Computed values

Crystal, Symmetry, System, Theory, Share of the lattice thermal conductivity that is tunnelling between modes at 300 K by the Boltzmann equation in a learned potential [%], Share of the heat-carrying phonons' scattering that is by four-phonon collisions at 300 K by the Boltzmann equation in a learned potential [%], Free path beyond which half of the heat is carried at 300 K by the Boltzmann equation in a learned potential [nm], Lattice thermal conductivity along a at 300 K by the Boltzmann equation in a learned potential [W/(m K)], Lattice thermal conductivity along b at 300 K by the Boltzmann equation in a learned potential [W/(m K)], Lattice thermal conductivity along c at 300 K by the Boltzmann equation in a learned potential [W/(m K)]
WAl2MgN4, P6_3/mmc, temperature: 300, "Boltzmann equation in PET-MAD, on a structure that the potential relaxed and DFT didn't", 0.29, 2.3, 90.0, 71.16, 71.16, 24.57
ZnTlCsSiTe4, C2/c, temperature: 300, "Boltzmann equation in PET-MAD, on a structure that the potential relaxed and DFT didn't", 49.16, 13.6, 4.8, 0.25, 0.23, 0.18
GaMgLuO4, R3m, temperature: 300, "Boltzmann equation in PET-MAD, on a structure that the potential relaxed and DFT didn't", 1.72, 4.4, 95.0, 16.05, 16.05, 14.02
Pt3ZnO7, R-3, temperature: 300, "Boltzmann equation in PET-MAD, on a structure that the potential relaxed and DFT didn't", 1.00, 5.0, 298.3, 67.63, 67.63, 10.41
Ir2Fe2BaSb12, C2/m, "temperature: 300, grain: 50", "Boltzmann equation in PET-MAD, on a structure that the potential relaxed and DFT didn't", 1.27, 5.3, 119.2, 9.57, 9.59, 9.70
Cu6Sr5O14, P-1, temperature: 300, "Boltzmann equation in PET-MAD, on a structure that the potential relaxed and DFT didn't", 17.53, 8.0, 15.8, 2.52, 1.43, 2.18
NiCoAcBaC4, P4_1, temperature: 300, "Boltzmann equation in PET-MAD, on a structure that the potential relaxed and DFT didn't", 15.63, 10.2, 25.8, 1.59, 1.59, 1.27
Rh2Fe2As2O9, Pbam, temperature: 300, "Boltzmann equation in PET-OMat, on a structure that the potential relaxed and DFT didn't", 7.00, 9.0, 43.4, 5.07, 5.60, 8.01
Be2MgY2Si2O10, P2_1/c, temperature: 300, "Boltzmann equation in PET-MAD, on a structure that the potential relaxed and DFT didn't", 9.54, 2.8, 25.6, 7.28, 5.21, 7.17
Ga2ZnGeN4, Pmn2_1, "temperature: 300, grain: 20", "Boltzmann equation in PET-MAD, on a structure that the potential relaxed and DFT didn't", 0.24, 3.5, 515.1, 88.84, 93.18, 94.85
ThMg2SiN4, P3_121, temperature: 300, "Boltzmann equation in PET-MAD, on a structure that the potential relaxed and DFT didn't", 32.29, 7.4, 22.8, 1.61, 1.61, 2.59
Be3GeP2S2, P-4m2, temperature: 300, "Boltzmann equation in PET-MAD, on a structure that the potential relaxed and DFT didn't", 0.14, 3.7, 148.6, 70.75, 70.75, 28.30